Simulation summary

Calculations on randomly placed Co atoms on Si sites in CoSi2 (Fm-3m) (12.1 per 100 lattice sites, or 18% of the Si sites, begun with parallel moments, atoms at rest, averaged over directions) with LDA + Kubo-Greenwood on PBEsol geometries yield a spin-resolved residual resistivity for spin aligned with the starting magnetization of 300 μΩ cm and a spin-resolved residual resistivity for spin opposite to the starting magnetization of 420 μΩ cm.

With LDA + Kubo-Greenwood on PBEsol geometries, we obtain for a-Ni60Al15O25 (melt-quenched, ferromagnetic initial moments, static lattice) (remark: the same calculation in PBEsol missed its lab check on glasses; its elements have begun to separate, so it may depend on the cell's size; a learned potential made the glass) a ρ0↑ with ↑ parallel to the starting moments of 620 μΩ cm and a ρ0↓ with ↓ antiparallel to the starting moments of 300 μΩ cm.

With r²SCAN + Kubo-Greenwood on PBEsol geometries, we obtain for randomly placed Co atoms on Al sites in cubic aluminum (Al) (Fm-3m, #225) (defect-to-lattice-site ratio 2.9:100, initial spin moments aligned parallel, no thermal displacements, directional average) (remark: this functional tends to overestimate metals' moments) a spin-resolved residual resistivity for spin aligned with the starting magnetization of 14 μΩ cm and a spin-resolved residual resistivity for spin opposite to the starting magnetization of 26 μΩ cm.